In experiments on Ga0.5In0.5P (alloy, F-43m), the band gap is 1.98 eV.
Task: estimate the hybrid DFT (HSE06) result for InGaP2 (P3m1).
Answer: theoretical direct band gap 1.465 eV

Task: estimate the hybrid DFT (HSE06) result for ZrGeTe4 (Cmc21) (at 1.5 GPa).
Answer: theoretical direct band gap 0.721 eV